Computed values

Ga3P2As (C222, no. 21); r2SCAN+D3(BJ)-ATM (remark: doubtful: it includes the strain energy of another functional's geometry); heat of formation: -0.5 eV/atom
SrAgAsO4 (Cmcm, no. 63); HSE06; calculated lowest direct band-gap energy E_dir: 4.109 eV
ZrIr2SSe5 (Cm, no. 8), at p = 4.5 GPa; HSE06 (remark: doubtful: the average over energy may be far from the value at the Fermi level itself, and can even change the other way); electronic density of states near the Fermi level (within about 0.2 eV): 0.379 states/eV per atom
ScZn2BiO6 (R3, no. 146); LDA (remark: doubtful: it includes the strain energy of another functional's geometry); heat of formation: -2.1 eV/atom
Cs2SbOF5 (I4mm, no. 107); SevenNet-l3i5 (machine-learned potential); average volume per atom: 23 Å3/atom
KTlS (P21/m, no. 11); LDA (VWN); calculated electronic band gap: 1.4 eV
CuInSn (P4/nmm); PBEsol; in-plane ρλ product: 9.743 10⁻¹⁶ Ω m²; ρ × λ parallel to the c axis: 10.83 10⁻¹⁶ Ω m²; ν (Hill average): 0.336; longitudinal acoustic velocity (polycrystalline average): 3.680 km s⁻¹; polycrystalline shear wave velocity: 1.829 km s⁻¹; Debye temperature derived from elastic moduli: 221.2 K
WC-type NbN (P-6m2), -1% biaxial strain in the (10-10) plane; LDA; calculated electronic band gap: 0.0 eV [experiment: unstrained NbN (δ, cubic, Fm-3m): band gap = 0 eV (a metal, no gap)]
La2IrAg (P21/m, no. 11); r²SCAN; lattice constant a: 6.166 angstrom; b: 4.482 angstrom; c-axis length: 8.371 angstrom; crystal density: 8.918 g/cm³; average nearest-neighbor distance: 2.904 angstrom; β (conventional cell): 111.5 deg
Cs2Al2Sb2S (C2/m, no. 12); TM; me*: 0.27 m_e
GeSi2 (I41/amd), at 0.5 GPa; r²SCAN; lattice constant a: 3.889 angstrom; c-axis length: 16.48 angstrom; crystal density: 3.433 g/cm³; average nearest-neighbor distance: 2.368 angstrom; distance from germanium to the closest atom in its first coordination shell: 2.393 angstrom; longest Ge–neighbour distance in the first coordination sphere: 2.393 angstrom
gadolinium niobate (GdNbO4) (I41/amd, no. 141), lattice parameters set to GdVO4 values; PBE0; max. atomic spin moment ms: 6.923 μ_B